Simulation summary

Calculations on (benzene)(1,3-cyclohexadiene)ruthenium adsorbed on a full inhibitor layer of (dimethylamino)trimethylsilane (bound by SiMe3(NMe2) + H* → SiC3H9* + C2H7N; 2.8 per nm²), less one molecule per cell, on amorphous SiO2 with 4.1×10¹⁴ OH/cm² (1.45 nm² surface unit cell) with transition-state theory on r²SCAN+rVV10 (remark: not checked against measurements; one patch of a glass that a learned potential made; the slab has a lower form; with estimated vibrations) yield an Arrhenius activation energy E_a,des for desorption of the intact molecule, T = 250 °C of 0.60 eV, a log10 of the pre-exponential factor for molecular desorption in s⁻¹ at 250 °C of 17.9, a log10 of the rate coefficient for molecular desorption in s⁻¹ at 150 °C of 10.8, a log10 of the rate coefficient for molecular desorption in s⁻¹ at 250 °C of 12.2 and a log10 of the rate coefficient for molecular desorption in s⁻¹ at 350 °C of 13.1.